Calculated properties

CH₃CCH adsorbate on Mo(321); r2SCAN+rVV10//rev-vdW-DF2 (remark: the same calculation in rev-vdW-DF2 missed its lab check on binding energies); Gibbs adsorption energy within the harmonic approximation at 200 °C and 10 Pa -2.77 eV; Gibbs adsorption energy within the harmonic approximation at 300 °C and 10 Pa -2.50 eV; Gibbs adsorption energy within the harmonic approximation at 400 °C and 10 Pa -2.24 eV